[PBEsol] H/Si(110) (H-capped everywhere but the reacting site), band of the antisymmetric Si-H stretch of SiH3 bonded to Si (2 modes per cell) at the reacting site before the step Si2H5* → SiH* + SiH4(g) (at two bonded surface atoms (Si-Si2H5 and Si-H)), lateral cell size 1.3 nm²: mean length of the stretching bonds = 1.499 Å
[PBEsol] amorphous SiO2 with 4.1 OH per nm², band of the Si-H stretch of SiH3 bonded to O (the higher in wavenumber of 2 such; 2 modes per cell) at the reacting site after the step O-H* + SiH3(NiPr2) → O-SiH3* + HNiPr2, 1.5 nm² cell (remark: one small patch, and a learned potential made the glass; the product may have lower forms): mean length of the stretching bonds = 1.491 Å